DFT results

Crystal	Symmetry	Functional	Total magnetic moment per atom [μB/atom]
MnRh	No. 221	DFT (PBEsol)	2.02
ordered TiCo$_{2}$Ga$_{0.5}$Al$_{0.5}$	No. 119	DFT (PBEsol)	0.19